First-principles data

Formula & System & Functional & Remark & Thermochemical reaction threshold ΔE(0 K) [eV] \\
\hline
gas-phase dissociative electron attachment e⁻ + WO2H(OiPr) → W(O)H(OiPr)⁻ + O & - & CCSD(T)//ωB97X-D3(BJ) & not checked against measurements; some of this molecule's thresholds have a large triples correction & 6.34 \\
process LaCl$_2$(NiPr$_2$)(g) + e⁻ → LaCl$_2$(g) + NiPr$_2$⁺(g, rearranged) + 2e⁻ & - & B2GP-PLYP-D3(BJ)//ωB97X-D3(BJ) & not checked against measurements & 8.46 \\
the gas-phase dissociative electron attachment e⁻ + C2F5CH=CH2 → CF3CF2CHCH + H⁻ & parent molecule: 3,3,4,4,4-pentafluoro-1-butene & CCSD(T)//ωB97X-D3(BJ) & not checked against measurements & 4.07 \\
neutral loss of O$_2$CH on electron ionization of gaseous Sn(O$_2$CH)$_2$ (products: Sn(O$_2$CH)⁺ + O$_2$CH + 2 e⁻) & - & CCSD(T)//ωB97X-D3(BJ) & not checked against measurements & 11.29 \\
the gas-phase dissociative ionization e⁻ + PtCl2(PMe3) → PtCl(PMe3) + Cl⁺ + 2 e⁻ & - & ωB97M-V//ωB97X-D3(BJ) & not checked against measurements; includes a large, rough spin-orbit shift & 16.33 \\
gas-phase ion-pair formation e⁻ + SeH(NEt2) → Se(NEt2)⁺ + H⁻ + e⁻ & - & B2GP-PLYP-D3(BJ)//ωB97X-D3(BJ) & not checked against measurements & 9.50 \\
the gas-phase dissociative ionization e⁻ + CuH(vtms) → Cu(vtms)⁺ (rearranged) + H + 2 e⁻ & vtms: vinyltrimethylsilane & CCSD(T)//ωB97X-D3(BJ) & not checked against measurements & 8.97 \\
ion-pair dissociation of gaseous ScCl$_3$(thf) by electron impact into ScCl$_2$(thf)⁺ and Cl⁻ & thf: tetrahydrofuran & r2SCAN-D4//ωB97X-D3(BJ) & not checked against measurements & 7.49 \\
gas-phase dissociative ionization e⁻ + CoCp(PMe3) → Co(PMe3) + Cp⁺ + 2 e⁻ & - & ωB97M-V//ωB97X-D3(BJ) & not checked against measurements; a ground state's spin is unsure; spin-contaminated & 12.25 \\
gas-phase dissociative ionization e⁻ + TeCl(NEt2) → Te(NEt2) + Cl⁺ + 2 e⁻ & - & r2SCAN-D4//ωB97X-D3(BJ) & not checked against measurements & 15.75 \\
the gas-phase dissociative ionization e⁻ + AlMe2(iPr-amd) → AlMe2 + iPr-amd⁺ (rearranged) + 2 e⁻ & iPr-amd: N,N'-diisopropylacetamidinato & B2GP-PLYP-D3(BJ)//ωB97X-D3(BJ) & not checked against measurements & 10.74 \\
the gas-phase dissociative electron attachment e⁻ + ScCp2(SiH3) → ScCp2 + SiH3⁻ & - & ωB97M-V//ωB97X-D3(BJ) & not checked against measurements & 1.01 \\
gas-phase ion-pair formation e⁻ + GaMe2(hmds) → GaMe(hmds)⁺ + CH3⁻ + e⁻ & hmds: bis(trimethylsilyl)amido & B2GP-PLYP-D3(BJ)//ωB97X-D3(BJ) & not checked against measurements & 8.66 \\
gas-phase dissociative ionization e⁻ + CrO2(NEtMe)2 → CrO2(NEtMe)⁺ (rearranged) + NEtMe + 2 e⁻ & - & B2GP-PLYP-D3(BJ)//ωB97X-D3(BJ) & not checked against measurements; the double hybrid and the other functionals disagree; a ground state's spin is unsure & 14.04 \\
gas-phase ion-pair formation e⁻ + NbCl4(SMe) → NbCl4⁻ + SMe⁺ (rearranged) + e⁻ & - & ωB97M-V//ωB97X-D3(BJ) & not checked against measurements; unsure, as CCSD(T) disagrees & 7.05 \\
the gas-phase dissociative electron attachment e⁻ + B(iPr)3 → B(iPr)2 + iPr⁻ & - & r2SCAN-D4//ωB97X-D3(BJ) & not checked against measurements & 4.10 \\
the gas-phase dissociative ionization e⁻ + BMe2(Me-amd) → BMe2⁺ + Me-amd + 2 e⁻ & Me-amd: N,N'-dimethylacetamidinato & r2SCAN-D4//ωB97X-D3(BJ) & not checked against measurements & 10.87 \\
neutral loss of C$_2$H$_4$ on electron ionization of gaseous NbCl$_5$(C$_2$H$_4$) (products: NbCl$_5$⁺ + C$_2$H$_4$ + 2 e⁻) & - & B2GP-PLYP-D3(BJ)//ωB97X-D3(BJ) & not checked against measurements & 10.45 \\
gas-phase dissociative ionization e⁻ + BH(tBu)2 → BH(tBu)⁺ (rearranged) + tBu + 2 e⁻ & - & CCSD(T)//ωB97X-D3(BJ) & not checked against measurements & 10.02 \\
gas-phase dissociative ionization e⁻ + AlCl(SMe) → AlCl + SMe⁺ (rearranged) + 2 e⁻ & - & PBE0-D3(BJ)//ωB97X-D3(BJ) & not checked against measurements & 9.90 \\
gas-phase dissociative ionization e⁻ + Hf(OMe)4(py) → Hf(OMe)4⁺ + pyridine + 2 e⁻ & py: pyridine & ωB97M-V//ωB97X-D3(BJ) & not checked against measurements & 9.80 \\
gas-phase dissociative ionization e⁻ + SeMePh → SeMe + Ph⁺ + 2 e⁻ & - & r2SCAN-D4//ωB97X-D3(BJ) & not checked against measurements & 11.22 \\
gas-phase dissociative ionization e⁻ + LaH(NMe2)2 → La(NMe2)2⁺ + H + 2 e⁻ & - & ωB97M-V//ωB97X-D3(BJ) & not checked against measurements & 7.55 \\
the gas-phase dissociative ionization e⁻ + GeH3(OtBu) → GeH2(OtBu)⁺ + H + 2 e⁻ & - & CCSD(T)//ωB97X-D3(BJ) & not checked against measurements & 10.47 \\
gas-phase ion-pair formation e⁻ + Hf(NMe2)(OH)3 → Hf(OH)3⁻ + NMe2⁺ (rearranged) + e⁻ & - & r2SCAN-D4//ωB97X-D3(BJ) & not checked against measurements & 9.38 \\
gas-phase dissociative electron attachment e⁻ + AsH(OiPr)2 → As(OiPr)2 + H⁻ & - & CCSD(T)//ωB97X-D3(BJ) & not checked against measurements & 2.21 \\
the gas-phase ion-pair formation e⁻ + SeCl(NEt2) → SeCl⁻ + NEt2⁺ (rearranged) + e⁻ & - & CCSD(T)//ωB97X-D3(BJ) & not checked against measurements & 5.07 \\
the gas-phase dissociative electron attachment e⁻ + MoO2Cl(NMe2) → MoO2(NMe2)⁻ + Cl & - & CCSD(T)//ωB97X-D3(BJ) & not checked against measurements; some of this molecule's thresholds have a large triples correction & 2.75 \\
gas-phase dissociative ionization e⁻ + GaF3(NCMe) → GaF2(NCMe) + F⁺ + 2 e⁻ & NCMe: acetonitrile & CCSD(T)//ωB97X-D3(BJ) & not checked against measurements & 23.09 \\
gas-phase dissociative electron attachment e⁻ + Hf(SiH3)(NMe2)3 → Hf(SiH3)(NMe2)2⁻ + NMe2 & - & ωB97M-V//ωB97X-D3(BJ) & not checked against measurements; a ground state's spin is unsure; spin-contaminated & 4.06 \\
gas-phase dissociative ionization e⁻ + MgH(NEt2) → Mg(NEt2) + H⁺ + 2 e⁻ & - & ωB97M-V//ωB97X-D3(BJ) & not checked against measurements & 16.60 \\
the gas-phase dissociative electron attachment e⁻ + Ni(CO)(PMe3) → Ni(CO)⁻ + PMe3 & - & CCSD(T)//ωB97X-D3(BJ) & not checked against measurements; some of this molecule's thresholds have a large triples correction & 1.35 \\